C6H18N2O10Te2V2 (space group No. 14) by r2SCAN+U+rVV10 => pressure derivative of the band gap -54.6 meV/GPa, calculated band-gap deformation potential dE_g/d ln V 1.37 eV, calculated logarithmic volume derivative of the minimum direct bandgap 1.47 eV, bulk modulus (K) 25.1 GPa